According to r²SCAN+rVV10, the etch step F2(g) → F (on a further Si) + F (on the site's neighbour Ge and the site's own Si), with the surface's Ge-Si (the named bond) parted (the first reaction of F2 near the Si-Ge back bond of (*Ge)(*Si)(*SiF)SiF; Ge in place of one of the site's Si neighbours) on F-terminated Si(100)-(2×1) (one F per dimer atom) (1.18 nm² cell) has a zero-point correction to the adsorption energy before reaction of 0.03 eV and a zero-point correction to the reaction energy (from the separated reactants to the product) of 0.05 eV.